DFT results

According to DFT (PBEsol), rhombohedral CdZn6Se7 in R3m (+1.5% isotropic strain within the (0001) plane) has a conduction-band effective mass of 0.08 m0.

According to LAK, Nb3Si5C8 in P3m1 (at 6 GPa) has a theoretical energy gap of 0.00 eV.